## NpMnCa$_{2}$O$_{6}$ (R$\bar{3}$)
r²SCAN+U results
spin splitting between the valence band edges: 1.83 eV
energy of the other spin channel's band edge above the conduction band minimum: 0.56 eV